First-principles data

According to r2SCAN+rVV10//rev-vdW-DF2, the elementary step CH2CHCCH* + * → CH2CHCC* + H* on Mo(110) (remark: not checked against measurements) has a ΔE_r (each adsorbed species calculated separately) of -0.05 eV.

According to optB88-vdW//r2SCAN+rVV10, the reaction Hf(NMe2)4 → Hf(NMe2)3* + NMe2* (Hf(NMe2)4 = tetrakis(dimethylamido)hafnium) at a full inhibitor layer of methanethiol (bound by MeSH → CH3S* + ½ H2; 6.3 per nm²) on bare Ru(0001) (1.57 nm² cell) (remark: not checked against measurements; the inhibitors move aside, over an unknown barrier) has a ΔE, separated reactants → adsorbed products of 1.16 eV.

At the r2SCAN+rVV10 level, the reaction Ru(PhEt)(Et-chd·H)* + H2 → RuH(PhEt)(Et-chd·H)* + H* (with that H on an atom that held the fragment) on methylated amorphous SiO2 (a model of SiOCH), with 2.8 Si-CH3 and 1.4 OH per nm², carrying the product of O-H* + Ru(PhEt)(Et-chd) → O-Ru(PhEt)(Et-chd·H)* (surface cell area 1.45 nm²) (remark: not checked against measurements; a product has no bond to the surface, and might desorb; one patch of a glass that a learned potential made; other bonds change too; the slab may have a lower form) shows a ΔE, separated reactants → adsorbed products of -0.65 eV.

At the RPBE//r2SCAN+rVV10 level, the etch step *In + *PH2 + HF(g) → *In-F + PH3(g) (HF turning PH2 into PH3; once the site has reacted with 1 HF) on InP(100)-(2×2), ending in P dimers with one H each (1.39 nm² supercell) (remark: not checked against measurements; other bonds change too) shows a ΔE_rxn (separated reactants → separated products, most favourable site found) of 1.02 eV.